DFT results

compound	space group	case	functional	result
Nb$_{2}$Pd$_{9}$Cu	P4/mmm	-	DFT-r2SCAN	minimum Nb–Pd interatomic distance 2.66 Å; shortest Pd–Pd bond length 2.75 Å; minimum Pd–Cu interatomic distance 2.77 Å
Ti$_{2}$S$_{3}$	P2$_{1}$/m	-	DFT-r2SCAN	solar absorptance α$_{s}$ (opaque) 59 %; luminous transmittance T$_{lum}$ for a 10 nm thin film 49 %; hyperbolic bandwidth 0.00 eV; mean imaginary part of the interband dielectric function from 800 to 2500 nm 27
Pd$_{5}$Ag$_{2}$Au$_{2}$	P$\bar{1}$	-	DFT-r2SCAN	R at λ = 450 nm 54 %; R at λ = 550 nm 59 %; R at λ = 633 nm 61 %; R at λ = 650 nm 62 %
Ba$_{2}$In$_{3}$Sn$_{2}$	C2/m	-	DFT-r2SCAN	Fermi-level density of states 0.35 per eV per atom
Ca$_{2}$IClF$_{2}$	P4mm	-	r2SCAN with spin–orbit coupling	valence-band spin-splitting energy 0.00 meV; conduction-band spin splitting 0.00 meV
Ba$_{3}$AgSi$_{2}$O$_{8}$	C2/m	-	DFT-r2SCAN	4d orbital population per Ag atom (occupied states) 9.5; centre of gravity of the occupied Ag 4d states with respect to the top of the valence band -2.84 eV; 5p orbital population per Ba atom (occupied states) 5.9; centre of gravity of the occupied Ba 5p states with respect to the top of the valence band -10.67 eV; 3p orbital population per Si atom (occupied states) 0.9; centre of gravity of the occupied Si 3p states with respect to the top of the valence band -3.58 eV
Y$_{8}$RuCu$_{2}$	C2/m	-	DFT-r2SCAN	orbital-resolved DOS at E$_{F}$ for Y 4d (eV⁻¹ per Y atom) 0.66; orbital-resolved DOS at E$_{F}$ for Ru 4d (eV⁻¹ per Ru atom) 0.19; orbital-resolved DOS at E$_{F}$ for Cu 3d (eV⁻¹ per Cu atom) 0.072
RbEu$_{4}$F$_{10}$	I4/mmm	-	DFT-r2SCAN	ΔE$_{f}$ -4.02 eV/atom
CuMoO4	P-1	-	r2SCAN+U	magnetic moment 0.00 μB/atom
EuGe$_{2}$	Cmmm	Mössbauer hyperfine parameters of 151Eu	DFT-r2SCAN	europium isomer shift referenced to EuF$_{3}$ -10.0 mm/s; signed quadrupole coupling constant (QCC) of Eu -6.04 mm/s; zz component of the Eu electric-field-gradient tensor in its principal axis system -4.81 ×10²¹ V/m²; asymmetry parameter of the electric field gradient at Eu 0.75
MnSnS$_{4}$	P2/m	-	r2SCAN+rVV10	minimum Mn–S interatomic distance 2.38 Å; minimum Sn–S interatomic distance 2.54 Å
SrTcN3	C2/c	-	r2SCAN shifted to the HSE06 gap	refractive index at 589 nm in a direction 5° from the a axis 2.86; real part of the refractive index for E ∥ b at 589 nm 2.87; 589 nm index of refraction with vibration direction nearly normal to (001) 3.18
Sr$_{2}$Pd$_{6}$InSb	C2/m	-	DFT-r2SCAN	mean Bader charge on strontium atoms 1.46 e; mean Bader charge on palladium atoms -0.57 e; mean Bader charge on indium atoms 0.36 e; mean Bader charge on antimony atoms 0.11 e
GdMoN$_{3}$	C2/c	-	DFT-r2SCAN	5d orbital population per Gd atom (occupied states) 1.3; centre of gravity of the occupied Gd 5d states with respect to the top of the valence band -2.39 eV; 4f orbital population per Gd atom (occupied states) 7.1; centre of gravity of the occupied Gd 4f states with respect to the top of the valence band -3.26 eV; 4d orbital population per Mo atom (occupied states) 3.8; centre of gravity of the occupied Mo 4d states with respect to the top of the valence band -3.62 eV
Ca$_{8}$AuP$_{5}$	I$\bar{4}$	-	DFT-r2SCAN	minimum Ca–P interatomic distance 2.84 Å; minimum Ca–Au interatomic distance 3.05 Å
ZrCo$_{2}$Zn	Fm$\bar{3}$m	-	DFT-r2SCAN	shear elastic modulus 68.8 GPa; elastic modulus 176 GPa; ν 0.28; calculated density 8.19 g/cc; B 130 GPa; A$_{U}$ 0.24
Mg$_{2}$HfO$_{4}$	C2/m	-	DFT-HSE06	computed minimum direct energy gap 5.49 eV; computed band gap including spin-orbit coupling 5.48 eV; computed minimum direct band gap with spin-orbit coupling 5.48 eV
Ba4SnSbO	Cmcm	-	r2SCAN+rVV10	size of the spin moment per tin atom with spin-orbit interaction included 0.00 μ_B; total m$_{s}$ (with SOC) 0.00 μB per formula unit
RbH5P2O8	C2/c	-	DFT-r2SCAN	minimum H–O interatomic distance 1.00 Å; minimum P–O interatomic distance 1.51 Å; minimum Rb–O interatomic distance 2.90 Å
Nb4InB2S	P-6m2	-	DFT-r2SCAN	free-carrier plasma energy without interband screening 3.33 eV; smallest eigenvalue of the unscreened plasma frequency tensor 3.21 eV; position of the lowest plasmon resonance 20.12 eV; solar absorptance α$_{s}$ (opaque) 48 %; luminous transmittance T$_{lum}$ for a 10 nm thin film 24 %; hyperbolic bandwidth 0.00 eV
CaMg$_{6}$NiO$_{8}$	P4/mmm	-	r2SCAN+U	avg. Bader vol. (Ca) 9.6 Å³; avg. Bader vol. (Mg) 4.7 Å³; avg. Bader vol. (Ni) 8.8 Å³; avg. Bader vol. (O) 14.1 Å³
LaCu$_{2}$GaP	I4mm	-	DFT-r2SCAN	zz component of the La electric-field-gradient tensor in its principal axis system 1.72 ×10²¹ V/m²; asymmetry parameter of the electric field gradient at La 0.00; La quadrupolar coupling constant C$_{Q}$ (absolute value) 8.57 MHz; highest nuclear quadrupole resonance frequency of lanthanum 1.84 MHz; zz component of the Cu electric-field-gradient tensor in its principal axis system -1.64 ×10²¹ V/m²; asymmetry parameter of the electric field gradient at Cu 0.21
CoPt$_{2}$Sn$_{4}$	R$\bar{3}$m	-	DFT-r2SCAN	elastic stiffness C11 145 GPa; elastic stiffness C12 79.7 GPa; elastic stiffness C13 82.1 GPa; elastic stiffness C33 199 GPa; elastic stiffness C44 47.4 GPa; elastic stiffness C14 6.9 GPa
La$_{4}$Pt$_{2}$Cu$_{5}$	P2/m	-	DFT-r2SCAN	imaginary dielectric function ε$_{2}$ (interband only) at 0.5 eV 80; imaginary dielectric function ε$_{2}$ (interband only) at 0.75 eV 49; imaginary dielectric function ε$_{2}$ (interband only) at 1 eV 34; imaginary dielectric function ε$_{2}$ (interband only) at 1.25 eV 28; imaginary dielectric function ε$_{2}$ (interband only) at 1.5 eV 21; imaginary dielectric function ε$_{2}$ (interband only) at 2 eV 13